First-principles data

1. YMn2Si in R3m: DFT-LDA density of states within about 0.4 eV of the Fermi level 0.839 states/eV per atom
2. Mg3ZrAu2 in Pmc21: HSE06 hybrid DFT density of states within about 0.4 eV of the Fermi level 0.419 states/eV per atom
3. TiZr3Hf3N7 in I4mm, #107, P incorporated on the N sublattice (P(N)) (site 5 of 7), 7.14% P: HSE06 hybrid DFT density of states within about 0.4 eV of the Fermi level 0.299 states/eV per atom
4. NiCa2 in Pnma, #62: r2SCAN meta-GGA density of states within about 0.4 eV of the Fermi level 0.784 states/eV per atom
5. AlRhU in P-62m, #189, Ni incorporated on the Rh sublattice (Ni(Rh)) (next to 6 Al and 3 U), 1 in 9: HSE06 hybrid DFT density of states within about 0.4 eV of the Fermi level 0.477 states/eV per atom, spin polarisation near the Fermi level 4.87 %, net spin moment of the cell 20.39 μB, largest spin moment on one atom 1.984 μB
6. ordered Zr0.2Ti0.8Fe in P4/mmm, #123, neutral Ti-on-Zr antisite defect (Ti(Zr)), 40-atom cell: HSE06 hybrid DFT (remark: doubtful) density of states within about 0.4 eV of the Fermi level 0.150 states/eV per atom
7. SnInAu in F-43m, #216, neutral He interstitial defect (He(i)), 24-atom cell: TM (remark: doubtful) density of states within about 0.4 eV of the Fermi level 0.314 states/eV per atom
8. Ga2Cu2NiPdZr2 in P-4m2, #115, neutral Ni-on-Ga antisite defect (Ni(Ga)), 32-atom cell: GGA-PBEsol density of states within about 0.4 eV of the Fermi level 0.482 states/eV per atom
9. VTi7C4 in R3m, #160: HLE17 density of states within about 0.4 eV of the Fermi level 0.783 states/eV per atom
10. Cu2MgO4 in Imma, #74, neutral O monovacancy (V(O)) (next to 3 Cu and 1 Mg), 28-atom cell: HSE06 hybrid DFT density of states within about 0.4 eV of the Fermi level 0.083 states/eV per atom, spin polarisation near the Fermi level -85.99 %, net spin moment of the cell 6 μB, largest spin moment on one atom 0.958 μB
11. Sn2InAg5Au4 in P3m1, #156, Zn incorporated on the Sn sublattice (Zn(Sn)) (site 1 of 2), 1 in 8: HSE06 hybrid DFT density of states within about 0.4 eV of the Fermi level 0.258 states/eV per atom
12. Sn3ZrSe8 in P2/m, #10: rVV10 density of states within about 0.4 eV of the Fermi level 0.281 states/eV per atom
13. Sc5CNCl7 in P-1, #2, far pair: HSE06 hybrid DFT density of states within about 0.4 eV of the Fermi level 0.184 states/eV per atom
14. Ru2TaTi in Cmmm, #65, Fe incorporated on the Ru sublattice (Fe(Ru)) (site 1 of 2), 1 in 12: r2SCAN meta-GGA density of states within about 0.4 eV of the Fermi level 0.702 states/eV per atom, spin polarisation near the Fermi level 8.78 %, net spin moment of the cell 2.271 μB, largest spin moment on one atom 2.224 μB
15. D019 Ir3W in P6_3/mmc, #194, Pd incorporated on the W sublattice (Pd(W)), 1 in 6: r2SCAN meta-GGA density of states within about 0.4 eV of the Fermi level 0.654 states/eV per atom
16. TiLaGe3 in P6_3/mmc, #194, neutral La monovacancy (V(La)), 30-atom cell: HSE06 hybrid DFT density of states within about 0.4 eV of the Fermi level 0.220 states/eV per atom